Relaxed structures from a DFT study of these cases:
- an O vacancy with added N near the interface of orthorhombic Hf0.5Zr0.5O2(100) on amorphous Al2O3
- an O vacancy near the interface of orthorhombic Hf0.5Zr0.5O2(100) on amorphous Al2O3

They can include metastable forms and reference structures, such as a clean host or a free molecule. Learned potentials proposed many of the starting structures, and made any amorphous part.

A periodic cell (Al54Hf25NO180Zr25, charge +1), relaxed in r2SCAN:
285
Lattice="11.3069 0 0 0.0483 11.343 0 0 0 24.4208" pbc="T T T"
O 6.186 1.585 0.091
O 7.094 3.958 0.069
O 8.61 6.115 0.149
O 3.612 8.181 0.112
O 7.518 8.688 0.102
O 4.473 10.769 0.089
O 1.383 3.4 0.165
O 4.679 4.476 0.213
O 10.069 10.079 0.374
O 8.937 2.168 0.47
O 11.115 6.442 0.505
O 1.793 10.982 0.524
Zr 6.404 11.09 0.933
Zr 4.128 6.381 1.045
Zr 1.895 1.638 1.137
Zr 8.853 4.256 1.143
Zr 11.082 8.313 1.218
Hf 1.064 5.06 1.41
Hf 9.852 0.614 1.538
Hf 5.525 3.036 1.452
Hf 7.528 7.212 1.491
Hf 3.23 9.73 1.453
O 3.771 1.813 1.801
O 8.15 10.939 1.958
O 10.638 4.028 2.063
O 1.525 8.599 2.063
O 5.905 6.168 2.223
O 9.419 7.92 2.403
O 0.39 1.134 2.492
O 2.777 5.635 2.524
O 5.064 10.21 2.469
O 7.29 3.409 2.565
O 6.049 1.209 2.696
O 3.837 7.997 2.733
O 1.614 3.387 2.777
O 8.349 5.67 2.78
O 10.549 10.274 2.856
O 0.352 6.406 3.084
O 7.065 8.537 3.095
O 2.619 10.941 3.117
O 9.367 1.76 3.203
O 4.854 3.931 3.213
Zr 4.326 0.643 3.711
Zr 8.771 9.662 3.691
Zr 11.123 2.888 3.772
Zr 2.086 7.432 3.779
Zr 6.565 5.131 3.853
Hf 7.534 1.847 4.063
Hf 3.049 4.082 4.1
Hf 9.857 6.378 4.054
Hf 5.297 8.659 4.078
Hf 0.779 10.898 4.088
O 3.149 2.021 4.625
O 0.92 8.863 4.644
O 7.689 11.118 4.621
O 9.973 4.342 4.651
O 5.41 6.618 4.696
O 0.118 1.275 5.127
O 2.386 5.824 5.125
O 9.184 8.098 5.068
O 4.654 10.395 5.123
O 6.907 3.533 5.187
O 5.772 1.308 5.362
O 1.276 3.551 5.395
O 8.056 5.839 5.362
O 3.519 8.134 5.395
O 10.337 10.371 5.436
O 8.819 2.025 5.82
O 4.313 4.293 5.84
O 11.108 6.572 5.792
O 6.592 8.861 5.795
O 2.057 11.082 5.838
Zr 1.915 1.787 6.399
Zr 8.722 4.089 6.388
Zr 4.188 6.371 6.4
Zr 10.974 8.633 6.389
Zr 6.476 10.908 6.375
Hf 9.95 0.613 6.72
Hf 5.46 2.873 6.726
Hf 0.953 5.151 6.697
Hf 7.728 7.429 6.684
Hf 3.223 9.709 6.743
O 3.755 1.71 7.294
O 10.557 4.016 7.302
O 6.034 6.277 7.261
O 1.499 8.611 7.317
O 8.28 10.822 7.306
O 0.419 1.11 7.738
O 2.711 5.658 7.721
O 9.479 7.947 7.712
O 7.224 3.414 7.764
O 5.014 10.207 7.809
O 8.413 5.662 7.948
O 6.113 1.161 8.03
O 1.591 3.39 8.037
O 3.863 7.961 8.037
O 10.598 10.206 8.064
O 0.376 6.314 8.413
O 9.364 1.79 8.467
O 4.867 3.996 8.489
O 7.114 8.52 8.45
O 2.644 10.808 8.527
Zr 4.354 0.592 9.043
Zr 11.079 2.865 9.025
Zr 6.581 5.17 8.984
Zr 2.065 7.42 9.025
Zr 8.783 9.727 9.085
Hf 3.063 4.033 9.339
Hf 9.875 6.378 9.264
Hf 0.777 10.789 9.331
Hf 7.559 1.903 9.385
Hf 5.329 8.621 9.399
O 3.186 2.001 9.931
O 5.422 6.592 9.916
O 10.089 4.381 10.007
O 0.878 8.815 9.975
O 7.709 11.243 9.965
O 0.145 1.191 10.319
O 2.441 5.754 10.251
O 9.268 8.069 10.3
O 6.951 3.614 10.376
O 8.074 5.852 10.46
O 4.688 10.358 10.541
O 5.719 1.379 10.712
O 1.286 3.493 10.697
O 3.483 8.077 10.71
O 10.262 10.423 10.711
O 6.798 9.009 10.975
O 8.899 2.125 11.115
O 11.1 6.609 11.094
O 2.066 10.945 11.225
O 4.325 4.283 11.256
Zr 1.88 1.592 11.517
Zr 8.599 4.199 11.645
Zr 4.003 6.288 11.672
Hf 7.72 7.385 11.73
Zr 10.905 8.67 11.71
Zr 6.513 10.945 11.701
Hf 0.729 5.052 11.85
Hf 10.006 0.744 12.061
Hf 3.319 9.578 12.127
Hf 5.33 2.764 12.223
O 5.835 7.03 12.414
O 10.405 4.188 12.709
O 2.206 6.022 12.731
O 8.376 11.044 12.714
O 3.399 2.006 12.764
O 1.416 8.676 12.822
O 0.397 1.663 12.921
O 7.112 3.36 12.975
O 8.148 5.783 13.039
N 8.939 8.476 13.041
O 5.957 0.92 13.236
O 5.227 9.695 13.236
O 10.082 7.606 13.361
O 10.868 10.396 13.359
O 3.681 7.702 13.547
O 9.465 2 13.898
O 1.363 3.897 13.881
Al 5.401 7.771 13.948
O 2.881 10.491 13.92
Al 10.981 3.005 13.958
Al 9.178 10.02 14.043
O 4.441 3.832 14.105
Al 2.898 2.957 14.17
Al 2.024 7.13 14.174
Al 1.187 9.957 14.238
Al 7.966 2.743 14.363
Al 7.706 5.741 14.746
Al 6.472 0.32 14.818
O 5.935 6.122 14.797
O 0.379 6.344 14.796
Al 4.279 9.997 14.986
Al 10.303 7.385 15.111
Al 4.512 5.145 15.242
O 7.913 10.561 15.223
O 1.565 8.478 15.345
O 8.158 4.161 15.401
O 2.807 5.77 15.382
O 7.064 1.8 15.475
Al 1.04 4.854 15.507
O 5.492 8.592 15.478
O 2.36 2.292 15.622
O 10.847 3.809 15.638
O 10.133 9.126 15.562
O 0.852 11.059 15.677
O 8.848 6.665 15.779
O 5.142 11.333 15.811
Al 1.698 1.023 16.522
O 3.342 9.884 16.505
Al 9.398 3.963 16.688
Al 11.153 10.044 16.698
Al 8.33 10.271 16.94
O 4.496 4.855 16.982
Al 2.282 8.637 16.985
Al 6.191 8.155 17.05
Al 7.361 1.941 17.184
O 9.105 2.309 17.286
O 1.25 5.125 17.31
O 7.908 8.636 17.395
Al 2.982 5.62 17.538
O 6.667 6.455 17.455
O 9.893 10.932 17.504
Al 4.395 10.993 17.488
O 7.357 0.244 17.724
Al 8.568 6.876 17.735
O 2.824 0.621 17.826
O 0.515 1.446 17.778
O 3.135 7.35 17.779
O 6.503 3.209 17.856
Al 5.994 4.837 17.928
O 0.829 9.204 17.89
O 5.367 9.403 17.948
O 9.02 5.07 18.005
Al 10.159 1.229 18.23
O 10.403 7.148 18.193
Al 0.259 5.826 18.612
O 5.111 0.324 18.97
Al 1.694 1.084 19.182
Al 0.095 8.321 19.323
Al 6.932 0.082 19.445
O 3.171 5.34 19.35
O 1.25 6.973 19.506
Al 5.021 9.196 19.632
O 5.91 4.918 19.685
O 8.023 6.803 19.711
O 10.207 2.1 19.795
O 1.707 2.834 19.776
O 10.872 4.724 19.796
Al 3.092 7.224 19.799
O 3.246 9.182 19.849
O 5.024 7.461 19.884
O 8.777 0.148 20.045
Al 9.066 5.11 19.984
O 0.561 11.196 19.987
O 9.864 8.882 20.127
O 4.479 2.83 20.342
O 8.142 3.677 20.328
Al 3.082 3.871 20.279
Al 6.342 6.445 20.348
Al 4.5 1.074 20.433
O 6.817 1.612 20.35
Al 0.104 3.185 20.425
O 6.424 10.017 20.354
O 2.818 0.525 20.487
Al 6.3 3.363 20.503
Al 8.606 1.945 20.648
Al 2.081 10.237 20.745
Al 10.271 10.585 20.655
O 0.851 8.934 20.976
Al 8.931 7.698 21.154
O 9.323 5.984 21.576
O 3.056 7.167 21.814
O 5.025 0.299 21.968
O 2.53 4.294 21.957
O 7.752 8.709 22.032
O 0.221 2.754 22.133
O 6.445 6.245 22.083
Al 6.339 10.3 22.103
O 6.253 3.504 22.302
O 8.745 2.043 22.408
O 0.471 6.351 22.437
Al 0.284 8.111 22.413
O 2.792 10.102 22.419
O 10.31 10.563 22.407
Al 2.131 5.902 22.647
O 5.306 8.896 22.551
Al 3.603 8.559 22.806
Al 1.798 2.979 22.923
O 9.875 7.988 22.898
Al 3.656 0.147 23.095
Al 6.596 7.776 23.108
Al 10.061 5.995 23.296
O 2.73 1.594 23.389
Al 7.317 2.475 23.427
Al 10.186 2.463 23.417
Al 6.051 4.971 23.407
Al 8.849 9.587 23.404
O 7.443 10.877 23.386
O 10.027 4.217 23.776
O 0.818 8.935 23.837
Al 0.247 10.678 23.821
O 11.131 1.099 24.241
O 5.908 6.683 24.328
O 2.402 5.836 24.378

A periodic cell (Al54Hf25NO180Zr25, charge +2, net moment 1 μB), relaxed in r2SCAN:
285
Lattice="11.3069 0 0 0.0483 11.343 0 0 0 24.4208" pbc="T T T"
O 6.203 1.587 0.093
O 7.108 3.964 0.064
O 3.621 8.187 0.108
O 7.508 8.714 0.116
O 4.491 10.773 0.091
O 1.396 3.409 0.173
O 4.692 4.483 0.219
O 8.619 6.13 0.151
O 10.077 10.092 0.374
O 8.962 2.175 0.475
O 11.126 6.456 0.513
O 1.81 10.987 0.526
Zr 6.426 11.085 0.928
Zr 4.139 6.386 1.043
Zr 1.912 1.645 1.138
Zr 8.867 4.263 1.14
Zr 11.096 8.33 1.219
Hf 5.541 3.038 1.449
Hf 1.074 5.069 1.409
Hf 9.869 0.622 1.535
Hf 7.54 7.22 1.491
Hf 3.247 9.733 1.453
O 3.788 1.814 1.809
O 8.169 10.947 1.969
O 10.651 4.034 2.069
O 1.542 8.6 2.064
O 5.923 6.175 2.226
O 9.438 7.925 2.413
O 0.407 1.136 2.494
O 2.792 5.637 2.522
O 5.084 10.209 2.471
O 7.308 3.41 2.562
O 6.068 1.209 2.698
O 3.857 7.998 2.732
O 1.631 3.388 2.779
O 8.368 5.674 2.783
O 10.576 10.269 2.852
O 0.37 6.404 3.097
O 7.09 8.54 3.107
O 2.64 10.94 3.122
O 9.389 1.762 3.209
O 4.875 3.935 3.213
Zr 4.347 0.641 3.705
Zr 8.797 9.664 3.689
Zr 11.142 2.89 3.768
Zr 6.587 5.129 3.846
Zr 2.105 7.43 3.775
Hf 7.553 1.845 4.056
Hf 3.069 4.083 4.093
Hf 9.873 6.382 4.054
Hf 5.319 8.657 4.075
Hf 0.8 10.899 4.084
O 3.173 2.021 4.631
O 0.941 8.864 4.65
O 7.712 11.116 4.631
O 9.999 4.347 4.659
O 5.434 6.616 4.697
O 0.145 1.275 5.133
O 2.408 5.821 5.121
O 9.209 8.102 5.09
O 4.681 10.391 5.128
O 6.933 3.531 5.183
O 5.793 1.305 5.364
O 1.299 3.55 5.397
O 8.076 5.842 5.367
O 3.543 8.13 5.392
O 10.358 10.374 5.433
O 8.843 2.024 5.823
O 4.34 4.291 5.84
O 11.124 6.574 5.805
O 6.613 8.853 5.81
O 2.085 11.08 5.843
Zr 1.946 1.788 6.388
Zr 8.748 4.089 6.38
Zr 4.219 6.363 6.386
Zr 11.004 8.635 6.385
Zr 6.505 10.902 6.369
Hf 9.976 0.617 6.712
Hf 5.488 2.871 6.715
Hf 0.967 5.148 6.689
Hf 7.762 7.429 6.692
Hf 3.254 9.704 6.731
O 3.78 1.721 7.309
O 10.581 4.001 7.309
O 6.068 6.276 7.268
O 1.537 8.595 7.309
O 8.31 10.824 7.318
O 0.451 1.103 7.745
O 2.727 5.656 7.704
O 7.25 3.407 7.756
O 9.515 7.952 7.76
O 5.042 10.2 7.817
O 6.142 1.154 8.03
O 1.615 3.383 8.042
O 8.461 5.659 7.954
O 3.91 7.936 8.032
O 10.635 10.2 8.051
O 0.396 6.3 8.427
O 9.396 1.788 8.478
O 4.895 4.004 8.491
O 7.154 8.522 8.47
O 2.681 10.806 8.522
Zr 4.385 0.59 9.036
Zr 11.106 2.874 9.025
Zr 6.62 5.157 8.964
Zr 2.118 7.384 8.989
Zr 8.819 9.725 9.074
Hf 3.092 4.001 9.336
Hf 9.905 6.396 9.294
Hf 0.813 10.83 9.288
Hf 7.583 1.885 9.376
Hf 5.354 8.629 9.396
O 3.204 1.976 9.949
O 0.929 8.815 9.935
O 5.55 6.617 9.968
O 7.737 11.224 9.979
O 10.162 4.397 10.054
O 2.498 5.734 10.225
O 0.166 1.196 10.319
O 6.994 3.599 10.358
O 8.12 5.819 10.444
O 9.27 8.087 10.411
O 4.692 10.363 10.554
O 5.742 1.374 10.721
O 1.324 3.478 10.718
O 3.506 8.061 10.701
O 10.318 10.414 10.677
O 6.767 9 10.999
O 8.916 2.106 11.126
O 11.164 6.634 11.11
O 2.049 10.91 11.232
O 4.36 4.266 11.262
Zr 1.897 1.565 11.529
Zr 8.606 4.166 11.648
Zr 11.056 8.695 11.595
Zr 3.989 6.263 11.674
Hf 7.604 7.304 11.671
Zr 6.523 10.936 11.705
Hf 0.71 5.01 11.862
Hf 10.025 0.722 12.05
Hf 3.353 9.563 12.126
Hf 5.33 2.745 12.242
O 5.795 7.003 12.456
O 10.387 4.163 12.737
O 2.208 5.994 12.709
O 8.414 10.972 12.698
O 3.41 1.976 12.785
O 1.409 8.623 12.836
O 0.397 1.63 12.926
O 7.121 3.346 12.98
O 8.105 5.783 13.031
O 5.992 0.904 13.244
N 8.703 8.416 13.237
O 5.215 9.693 13.244
O 9.888 7.696 13.277
O 10.844 10.328 13.324
O 3.661 7.702 13.537
O 9.464 1.953 13.909
O 1.35 3.883 13.861
O 2.858 10.469 13.909
Al 10.98 2.968 13.976
Al 5.368 7.753 13.982
O 4.426 3.815 14.12
Al 2.009 7.125 14.143
Al 9.17 10.054 14.106
Al 2.883 2.938 14.18
Al 1.173 9.935 14.248
Al 7.975 2.728 14.372
O 0.325 6.342 14.685
Al 7.678 5.718 14.752
O 5.907 6.108 14.816
Al 6.446 0.337 14.851
Al 4.254 10.003 14.996
Al 10.28 7.393 15.066
Al 4.475 5.135 15.249
O 7.89 10.585 15.246
O 2.767 5.769 15.349
O 1.543 8.451 15.345
O 8.177 4.152 15.401
O 7.042 1.821 15.488
Al 1.014 4.874 15.479
O 5.458 8.593 15.494
O 10.137 9.124 15.526
O 2.304 2.277 15.616
O 10.848 3.798 15.637
O 8.824 6.686 15.738
O 0.817 11.052 15.66
O 5.056 0.004 15.816
Al 1.646 1.017 16.535
O 3.307 9.899 16.505
Al 9.408 3.941 16.708
Al 11.123 10.049 16.7
O 4.451 4.863 16.988
Al 2.26 8.641 16.986
Al 8.273 10.285 16.971
Al 6.156 8.155 17.069
Al 7.343 1.966 17.197
O 9.087 2.3 17.327
O 1.212 5.174 17.282
O 7.878 8.637 17.387
O 6.651 6.454 17.455
O 9.848 10.914 17.489
Al 4.358 11.007 17.5
Al 2.947 5.636 17.555
O 7.304 0.265 17.723
Al 8.553 6.887 17.732
O 2.792 0.638 17.832
O 0.457 1.407 17.793
O 3.135 7.364 17.77
O 6.476 3.231 17.863
Al 5.951 4.852 17.937
O 0.814 9.224 17.884
O 5.347 9.426 17.949
O 9.041 5.089 17.991
O 10.38 7.189 18.179
Al 10.101 1.184 18.315
Al 0.226 5.861 18.597
O 5.078 0.327 18.994
Al 1.657 1.103 19.187
Al 0.078 8.349 19.32
Al 6.907 0.118 19.444
O 3.149 5.362 19.355
O 1.238 7.004 19.483
Al 5.02 9.228 19.64
O 5.876 4.936 19.693
O 8.017 6.809 19.71
O 10.217 2.166 19.819
O 1.701 2.863 19.758
O 10.87 4.772 19.808
Al 3.083 7.25 19.801
O 8.83 0.212 19.946
O 5.023 7.487 19.877
O 3.24 9.205 19.852
Al 9.062 5.137 19.991
O 0.537 11.207 19.989
O 9.846 8.903 20.13
O 4.471 2.838 20.342
O 8.122 3.715 20.323
Al 3.079 3.887 20.277
Al 4.457 1.086 20.446
O 6.835 1.632 20.355
Al 0.116 3.238 20.438
Al 6.332 6.459 20.35
O 6.447 10.037 20.352
O 2.78 0.55 20.5
Al 6.286 3.378 20.503
Al 8.615 2 20.645
Al 10.264 10.599 20.659
Al 2.068 10.253 20.751
O 0.839 8.949 20.977
Al 8.925 7.712 21.162
O 9.315 6.002 21.586
O 3.047 7.185 21.807
O 5.015 0.306 21.964
O 2.537 4.306 21.957
O 7.749 8.719 22.041
O 0.237 2.779 22.14
O 6.437 6.259 22.084
Al 6.336 10.314 22.103
O 6.247 3.512 22.303
O 8.753 2.063 22.406
O 0.472 6.36 22.438
Al 0.285 8.118 22.414
O 2.787 10.115 22.422
O 10.291 10.584 22.408
O 5.302 8.908 22.541
Al 2.133 5.913 22.646
Al 3.599 8.571 22.804
Al 1.812 2.992 22.931
O 9.877 8.004 22.901
Al 3.656 0.152 23.108
Al 6.59 7.79 23.11
Al 10.065 6.008 23.3
O 2.745 1.608 23.4
Al 7.316 2.483 23.417
Al 10.199 2.475 23.417
Al 6.059 4.98 23.407
Al 8.852 9.6 23.405
O 7.448 10.893 23.378
O 10.039 4.23 23.78
O 0.822 8.948 23.833
Al 0.254 10.69 23.816
O 11.15 1.107 24.237
O 5.92 6.692 24.333
O 2.412 5.845 24.376

A periodic cell (Al54Hf25NO180Zr25, charge +3), relaxed in r2SCAN:
285
Lattice="11.3069 0 0 0.0483 11.343 0 0 0 24.4208" pbc="T T T"
O 7.114 3.96 0.043
O 6.193 1.593 0.075
O 3.639 8.187 0.115
O 7.57 8.677 0.088
O 4.509 10.782 0.102
O 1.389 3.409 0.158
O 4.702 4.488 0.212
O 8.634 6.112 0.152
O 10.089 10.085 0.375
O 8.977 2.167 0.486
O 11.138 6.463 0.507
O 1.818 10.993 0.532
Zr 6.43 11.101 0.93
Zr 4.151 6.386 1.045
Zr 1.911 1.65 1.13
Zr 8.867 4.246 1.139
Zr 11.103 8.328 1.25
Hf 5.535 3.041 1.439
Hf 1.077 5.069 1.401
Hf 9.872 0.616 1.529
Hf 7.552 7.211 1.487
Hf 3.252 9.736 1.453
O 3.789 1.817 1.802
O 8.174 10.937 1.97
O 10.653 4.046 2.071
O 1.55 8.613 2.084
O 5.922 6.183 2.226
O 9.432 7.916 2.423
O 0.403 1.134 2.487
O 2.787 5.64 2.525
O 5.086 10.21 2.474
O 7.301 3.408 2.553
O 6.069 1.207 2.686
O 3.86 7.996 2.74
O 1.631 3.385 2.768
O 8.364 5.666 2.781
O 10.579 10.252 2.85
O 0.363 6.424 3.091
O 7.088 8.537 3.101
O 2.64 10.943 3.123
O 9.386 1.758 3.206
O 4.869 3.938 3.206
Zr 4.344 0.641 3.698
Zr 8.791 9.662 3.686
Zr 11.138 2.888 3.756
Zr 6.582 5.128 3.84
Zr 2.107 7.429 3.777
Hf 7.549 1.841 4.046
Hf 9.866 6.381 4.049
Hf 3.062 4.083 4.085
Hf 5.319 8.655 4.072
Hf 0.798 10.893 4.075
O 3.165 2.021 4.627
O 9.987 4.344 4.65
O 7.703 11.114 4.628
O 5.437 6.611 4.713
O 0.943 8.863 4.665
O 0.137 1.27 5.125
O 2.4 5.817 5.128
O 9.201 8.098 5.096
O 4.671 10.387 5.122
O 6.925 3.526 5.177
O 5.782 1.303 5.357
O 1.286 3.551 5.386
O 8.059 5.843 5.368
O 3.542 8.118 5.402
O 10.346 10.37 5.428
O 8.83 2.019 5.819
O 4.336 4.292 5.836
O 11.11 6.569 5.807
O 6.609 8.852 5.81
O 2.077 11.081 5.836
Zr 1.926 1.788 6.372
Zr 8.743 4.084 6.36
Zr 4.212 6.353 6.387
Zr 10.988 8.631 6.38
Zr 6.498 10.899 6.361
Hf 9.959 0.608 6.703
Hf 5.477 2.866 6.703
Hf 0.95 5.144 6.683
Hf 7.751 7.428 6.694
Hf 3.233 9.7 6.715
O 3.76 1.744 7.298
O 10.568 3.988 7.286
O 6.05 6.29 7.315
O 1.528 8.572 7.312
O 8.299 10.821 7.318
O 0.431 1.097 7.742
O 2.71 5.645 7.716
O 7.241 3.403 7.755
O 9.499 7.945 7.77
O 5.018 10.197 7.797
O 8.458 5.654 7.942
O 6.121 1.152 8.027
O 1.581 3.378 8.03
O 10.625 10.188 8.048
O 3.903 7.908 8.061
O 0.377 6.288 8.441
O 9.373 1.776 8.478
O 4.88 4.021 8.489
O 7.139 8.539 8.477
O 2.654 10.805 8.496
Zr 6.647 5.115 8.942
Zr 4.35 0.598 9.014
Zr 11.067 2.882 9.016
Zr 2.092 7.38 8.979
Zr 8.808 9.715 9.079
Hf 3.06 3.98 9.299
Hf 9.877 6.392 9.303
Hf 0.791 10.86 9.271
Hf 7.569 1.855 9.379
Hf 5.328 8.676 9.379
O 3.141 1.971 9.915
O 0.931 8.822 9.934
O 10.084 4.372 9.999
O 7.719 11.205 9.985
O 5.686 6.644 10.101
O 2.465 5.715 10.245
O 0.124 1.215 10.323
O 6.967 3.57 10.371
O 8.11 5.79 10.43
O 9.224 8.07 10.436
O 4.653 10.374 10.48
O 5.69 1.357 10.72
O 1.3 3.512 10.746
O 3.514 8.057 10.729
O 10.325 10.401 10.677
O 6.692 9.005 11.015
O 8.875 2.075 11.149
O 11.191 6.627 11.146
O 4.351 4.235 11.217
O 2.008 10.938 11.188
Zr 1.859 1.593 11.523
Zr 8.623 4.159 11.644
Zr 4.043 6.207 11.564
Hf 7.406 7.25 11.601
Zr 11.077 8.678 11.57
Zr 6.454 10.938 11.721
Hf 0.841 5.072 11.933
Hf 9.993 0.687 12.054
Hf 3.296 9.638 12.106
Hf 5.362 2.743 12.222
O 5.621 7.053 12.602
O 3.421 1.944 12.741
O 10.425 4.21 12.688
O 8.412 10.806 12.689
O 2.383 6.122 12.787
O 0.361 1.622 12.932
O 1.387 8.605 12.885
O 7.104 3.431 12.98
O 8.025 5.83 12.988
O 9.686 7.811 13.127
O 5.074 9.982 13.107
O 6.182 0.996 13.25
N 8.591 8.402 13.291
O 10.81 10.316 13.363
O 1.382 3.904 13.793
O 9.408 1.972 13.863
Al 10.939 2.986 13.926
O 2.734 10.561 13.874
Al 2.885 2.893 14.135
O 4.435 3.737 14.114
O 3.625 8.072 14.07
Al 1.991 7.212 14.234
Al 5.286 7.521 14.23
Al 9.173 10.029 14.191
Al 1.108 9.971 14.267
Al 7.901 2.705 14.355
Al 7.696 5.71 14.72
O 0.317 6.347 14.746
Al 6.436 0.343 14.877
O 5.878 5.963 14.908
Al 4.192 9.908 14.856
Al 4.447 4.981 15.31
O 7.932 10.668 15.291
O 8.195 4.148 15.354
O 2.788 5.728 15.385
O 5.778 8.662 15.396
O 6.978 1.853 15.534
Al 1.053 4.837 15.466
O 1.322 8.478 15.463
O 2.287 2.364 15.619
O 10.863 3.786 15.593
O 10.086 9.162 15.627
O 8.775 6.731 15.681
Al 10.474 7.364 15.728
O 0.792 11.11 15.678
O 5.047 11.299 15.729
O 3.337 9.802 16.43
Al 1.668 1.059 16.509
Al 9.412 3.958 16.653
Al 11.158 10.09 16.746
Al 6.247 8.208 17.035
Al 2.254 8.635 17.013
Al 8.345 10.303 16.995
O 4.442 4.795 17.052
Al 7.35 1.976 17.225
O 9.102 2.325 17.272
O 1.238 5.101 17.28
O 7.941 8.659 17.444
Al 4.364 10.961 17.42
O 6.642 6.485 17.452
Al 2.944 5.603 17.576
O 10.486 7.099 17.557
O 9.899 10.963 17.568
O 7.35 0.273 17.746
Al 8.509 6.853 17.653
O 2.795 0.581 17.782
O 0.517 1.475 17.79
O 3.098 7.335 17.789
O 6.518 3.256 17.909
O 0.86 9.287 17.944
O 5.343 9.401 17.903
Al 5.969 4.87 17.95
O 9.022 5.09 17.959
Al 10.163 1.277 18.226
Al 0.202 5.879 18.488
O 5.076 0.284 18.949
Al 1.698 1.085 19.175
O 3.123 5.374 19.389
O 1.149 7.014 19.448
Al 6.911 0.088 19.451
Al 0.312 8.535 19.477
Al 5.01 9.235 19.598
O 10.854 4.77 19.716
O 5.907 4.975 19.699
O 8.095 6.809 19.673
O 10.2 2.105 19.804
O 1.699 2.846 19.762
Al 3.112 7.229 19.815
O 3.23 9.195 19.832
O 5.037 7.498 19.873
Al 9.057 5.114 19.99
O 0.575 11.151 19.997
O 8.744 0.145 20.088
O 9.971 8.855 20.084
O 6.791 1.629 20.329
O 4.479 2.85 20.293
O 8.136 3.681 20.311
Al 3.072 3.875 20.284
Al 6.376 6.5 20.34
O 6.423 10.012 20.342
Al 4.523 1.094 20.414
Al 0.095 3.232 20.398
O 2.83 0.56 20.481
Al 6.289 3.393 20.471
Al 8.588 1.952 20.654
Al 10.247 10.617 20.662
Al 2.146 10.285 20.803
O 0.968 8.947 21.093
Al 9.001 7.696 21.161
O 9.343 5.973 21.578
O 3.079 7.172 21.808
O 5.053 0.318 21.956
O 2.548 4.286 21.962
O 7.802 8.721 22.002
O 0.215 2.782 22.108
O 6.496 6.27 22.069
Al 6.362 10.306 22.095
O 6.235 3.528 22.275
O 8.733 2.058 22.41
O 0.503 6.335 22.44
O 2.864 10.124 22.444
O 10.324 10.554 22.404
Al 0.332 8.089 22.477
O 5.349 8.899 22.558
Al 2.166 5.893 22.651
Al 3.649 8.562 22.812
Al 1.791 2.977 22.915
O 9.912 7.983 22.881
Al 3.709 0.179 23.115
Al 6.645 7.784 23.102
Al 10.081 5.986 23.303
O 2.745 1.605 23.387
Al 7.284 2.493 23.387
Al 10.189 2.466 23.412
Al 6.072 4.992 23.394
Al 8.877 9.593 23.399
O 7.46 10.874 23.387
O 10.049 4.216 23.783
Al 0.271 10.683 23.828
O 0.847 8.944 23.878
O 11.155 1.101 24.22
O 5.932 6.69 24.317
O 2.427 5.844 24.38
